Calculated properties

compound & space group & functional & remark & net magnetization [μB/atom] \\
\hline
Al3MnNi4 & R-3m, no. 166 & r2SCAN & the magnetic order is undecided & 0.00 \\
Ce3Ga2Rh2 & Pbcm, no. 57 & r2SCAN & - & 0.00 \\
AsTe2 & C2/m, no. 12 & vdW-DF-cx & - & 0.00 \\
KPrS4Si & P21, no. 4 & r2SCAN & 4f moments left out & 0.00 \\